DFT results

According to WC, V5Pd (space group #123) (remark: doubtful: it includes the strain energy of another functional's geometry) has a heat of formation of -0.09 eV per atom.
According to DFT (PBEsol), Pb3HgSSe3 (space group #8) has a heat of formation of -0.42 eV per atom.